First-principles data

1. tetragonal WSi₂ [I4/mmm, tetragonal], C11b phase, pure shear stress on the (011) plane in the [100] direction: r²SCAN (remark: past the first instability in r2SCAN) stiffness of the softest long-wavelength acoustic wave (at 17.5% shear strain) -7.7 GPa
2. orthorhombic Hf0.5Zr0.5O2(100) on amorphous Al2O3, O atom (bonded to 3 Al at 1.75 to 1.97 Å; 2.4 Å from the defect's centre; 2.4 Å into the amorphous Al2O3 from the interface) at interstitial H (charge -1; 2.3 Å into the amorphous Al2O3 from the interface) in a stack: HSE06 ΔSCF (remark: atoms' shifts narrowly missed their lab check; one small model of the interface; the alloy is an ordered stand-in; includes a wider rearrangement of the stack; atoms move off their sites; includes this model's interface dipole) core-level O 1s binding-energy shift (relative to the mean line inside the orthorhombic Hf0.5Zr0.5O2 without the defect) -0.60 eV